First-principles data

r2SCAN+rVV10 predicts that Al3SbAs2 (space group Imm2) has a net moment of 0.00 μB/atom.

DFT (r2SCAN) gives GaHf<sub>4</sub>C<sub>3</sub> (space group R-3m, rhombohedral) a density of 11.88 g/cm³, an energy above competing phases of 11 meV/atom, a cohesive energy of 7.37 eV/atom and a states at Fermi level of 0.16 per eV per atom.

r2SCAN+rVV10 gives Y2ZnTe4 (space group Pnma) a volume of 33.4 Å³/atom.

RPBE gives the (201) surface of Cd<sub>2</sub>Pd<sub>5</sub>Th (space group Pbam, orthorhombic) an adsorption energy of H by RPBE of -0.13 eV.

RPBE predicts that the (110) surface of Ni<sub>4</sub>LaSi (space group Cmmm, orthorhombic) (remark: on the LaNi side of (110), nearest to Ni) has a barrier to splitting gaseous N2 in RPBE of 0.48 eV, a barrier to splitting adsorbed N2 in RPBE of 1.51 eV, a transition-state energy for splitting N2 in RPBE of 0.48 eV and an energy of N2's fragments side by side in RPBE of -0.78 eV.

Experiment gives AlSb (F-43m) a band gap of 1.6 eV (300 K). r2SCANh predicts that AlSb (space group F-43m) has a computed band gap of 1.91 eV.

hybrid DFT (HSE06) gives TaK<sub>3</sub>Te<sub>4</sub> (space group I-43m, cubic) a computed least direct gap of 1.86 eV and a computed band gap with spin-orbit coupling of 1.69 eV.

DFT (r2SCAN) gives Pt<sub>3</sub>Zn<sub>2</sub>O<sub>8</sub> (space group P4<sub>3</sub>32, cubic) a shear modulus of 45 GPa and a Young's modulus of 123 GPa.